DFT results

Crystal & Symmetry & Method & Thin-film extinction coefficient (k) at λ = 365 nm & Re(ñ) of the film at 365 nm \\
\hline
2H-molybdenum(IV) sulfide & #194 & r2SCAN+rVV10 with the gap of HSE06, with independent particles & 2.31 & 3.91 \\
ScHf2Ir2PtSnBiTe & #44 & r2SCAN with the gap of HSE06, with independent particles & 2.48 & 4.01 \\
SrGa2As2 & #194 & r2SCAN with the gap of HSE06, with independent particles & 2.17 & 4.34 \\
Ru3OsGa4Al4 & P3212 & r2SCAN with the gap of HSE06, with independent particles & 2.82 & 4.19 \\
Zr2NiOsSb2 & #115 & r2SCAN with the gap of HSE06, with independent particles & 2.95 & 3.96 \\
Dy3Er3Pb2B2 & #47 & r2SCAN, with independent particles & 3.17 & 3.38 \\
MoRe2N & P-6m2 & r2SCAN, with independent particles & 2.98 & 4.25 \\
TiTaRe2 & #123 & r2SCAN, with independent particles & 2.72 & 4.07 \\
W5Mo4Re3C12 & #38 & r2SCAN, with independent particles & 2.47 & 4.02 \\
Ag6PbSnGe6Si2P12 & #8 & r2SCAN with the gap of HSE06, with independent particles & 2.45 & 4.02 \\
Rh2WO6 & Pbcn & r2SCAN+U with the gap of HSE06, with independent particles & 1.70 & 3.25 \\
Nb3V2O6 & #193 & r2SCAN+U, with independent particles & 1.78 & 2.82 \\
Ni5Zn3 & #65 & r2SCAN, with independent particles & 2.11 & 1.99 \\
TiW3Si8 & #123 & r2SCAN, with independent particles & 2.15 & 4.15 \\
Mg3BiN & P63/mmc & r2SCAN, with independent particles & 2.61 & 3.42 \\
Ta8WRe3Au12 & #123 & r2SCAN, with independent particles & 2.88 & 3.53 \\
Li16Cu3Ag4AuSb8 & #115 & r2SCAN+rVV10 with the gap of HSE06, with independent particles & 2.29 & 4.05 \\
AgCuO2 & #12 & r2SCAN+U, with independent particles & 1.55 & 1.42 \\
PdSiSe & #29 & r2SCAN+rVV10 with the gap of HSE06, with independent particles & 3.02 & 3.52 \\
C54 niobium disilicide & - & r2SCAN, with independent particles & 2.53 & 3.77 \\
Ag2CuO4 & P21 & r2SCAN+U with the gap of HSE06, with independent particles & 1.91 & 3.58 \\
HfTaPt4 & #38 & r2SCAN, with independent particles & 2.88 & 4.30 \\
LiMo3O6 & P6322 & r2SCAN, with independent particles & 0.80 & 3.30 \\
TiWSi4 & #123 & r2SCAN, with independent particles & 2.35 & 3.65 \\
HfZrOs2 & Fm-3m & r2SCAN, with independent particles & 3.12 & 3.60 \\
NaCoRh2O5 & #63 & r2SCAN+U with the gap of HSE06, with independent particles & 0.93 & 3.04 \\
MnOs3 & P63/mmc & r2SCAN, with independent particles & 4.63 & 3.58 \\
ordered ScInTe1.5Se0.5 & #160 & r2SCAN, with independent particles & 2.36 & 3.54 \\
Bi3ScO7 & #20 & r2SCAN, with independent particles & 0.29 & 2.36 \\
Sc4SiS2 & #63 & r2SCAN, with independent particles & 2.07 & 2.13 \\
Bi2SnS4 & #62 & r2SCAN with the gap of HSE06, with independent particles & 2.09 & 4.42 \\
Ba6Pb10Zr5O16Se4S6 & I4/mmm & r2SCAN with the gap of HSE06, with independent particles & 2.51 & 3.36 \\